First-principles data

crystal & symmetry & case & theory & remark & result \\
\hline
L10 PdNi(110) surface & - & t$_{film}$ = 11.3 Å & RPBE & - & density of states N(E) averaged over approximately E$_{F}$ ± 0.2 eV 1.646 states/eV per atom; degree of spin polarisation around E$_{F}$ -80.44 %; highest spin moment of any atom 0.942 μ_B \\
InGaAlN$_{3}$ & Cm, no. 8 & Pb$_{\mathrm{In}}$ center (site 2 of 2), substituted fraction x = 1/6 & PBE & - & lattice parameter a 12.34 Å; b-axis length 3.294 Å; c lattice constant 7.829 Å; average nearest-neighbor distance at the 4-coordinate dopant site 2.299 Å; per-atom volume change ΔV/V$_{0}$ 1.358 % \\
body-centered cubic tungsten & - & - & LDA (VWN) & - & density of states N(E) averaged over approximately E$_{F}$ ± 0.2 eV 0.480 states/eV per atom; average electron speed at the Fermi level 8.284 10⁵ m/s \\
BaIn$_{4}$ & I4/mmm, no. 139 & In$_{\mathrm{i}}^{0}$ center, 25-atom cell, Ba-rich growth conditions & PBE+D3 & doubtful: it includes the strain energy of another functional's geometry & ΔE$_{f}$ 3.18 eV \\
HfZrN$_{2}$(100) surface & Pmmn, no. 59 & t$_{film}$ = 9.4 Å & PBEsol & - & surface formation energy 2.82 J m⁻² \\
hcp manganese(0001) surface & P6$_{3}$/mmc, no. 194 & t$_{film}$ = 4.0 Å & r2SCAN & doubtful: it includes the strain energy of another functional's geometry & surface formation energy 2.81 J m⁻² \\
WMoTe$_{4}$ & Pmma, no. 51 & 2D sheet, 3L & HSE06@PBE & - & IP 4.81 eV \\
InGa$_{2}$AlO$_{6}$ & R3, no. 146 & Ge$_{\mathrm{Al}}$ center, substituted fraction x = 1/4 & LDA & doubtful: it includes the strain energy of another functional's geometry & energy of substitution 5.00 eV \\
InGaAsBi & R3m, no. 160 & Zn$_{\mathrm{In}}$ center, substituted fraction x = 1/7 & PBE & - & calculated energy separation between the highest filled and lowest empty states 0.000 eV \\
ZnPbCl$_{6}$ & - & 2D sheet & HSE06@PBE & - & E$_{vac}$ − E$_{CBM}$ 6.00 eV \\
Pt$_{3}$Zn$_{3}$Ge$_{2}$ & Pm, no. 6 & Mg$_{\mathrm{Zn}}$ center (next to 5 Pt and 1 Zn), substituted fraction x = 1/12 & PBE & doubtful: it includes the strain energy of another functional's geometry & energy of substitution -0.41 eV \\
BiSbSe$_{3}$ & R3m, no. 160 & 2D sheet, 2L & LDA & doubtful & IP 5.54 eV \\